Computed values

crystal	symmetry	method	result
monazite-type calcium sulphate	-	G0W0 with the Bethe-Salpeter equation (from r2SCAN)	lowest direct exciton energy (G0W0+BSE) 9.05 eV; computed excitonic binding energy entering the optical bandgap 0.91 eV
MoO3 (molybdic oxide)	Pm, monoclinic	G0W0 with the Bethe-Salpeter equation (from r2SCAN)	lowest direct exciton energy (G0W0+BSE) 2.52 eV; computed excitonic binding energy entering the optical bandgap 0.28 eV
Ga2SeS	P63mc	G0W0 with the Wannier-Mott model (from r2SCAN)	lowest direct exciton energy (G0W0+BSE) 2.56 eV
Li2Si2O5 (lithium disilicate)	Ccc2, orthorhombic	G0W0 with the Bethe-Salpeter equation (from r2SCAN)	lowest direct exciton energy (G0W0+BSE) 7.91 eV; computed excitonic binding energy entering the optical bandgap 1.18 eV
RhVO4 (rhodium vanadate)	I41md, tetragonal	G0W0 with the Wannier-Mott model (from r2SCAN)	lowest direct exciton energy (G0W0+BSE) 0.68 eV
Li2(ClO2)(ClO4)	Pmn21	G0W0 with the Bethe-Salpeter equation (from r2SCAN)	lowest direct exciton energy (G0W0+BSE) 4.18 eV; computed excitonic binding energy entering the optical bandgap 3.49 eV
BaSi2O5	Pmn21	G0W0 with the Bethe-Salpeter equation (from r2SCAN)	lowest direct exciton energy (G0W0+BSE) 7.21 eV; computed excitonic binding energy entering the optical bandgap 0.90 eV
TlLaSe2	R-3m	G0W0 with the Wannier-Mott model (from r2SCAN)	lowest direct exciton energy (G0W0+BSE) 2.90 eV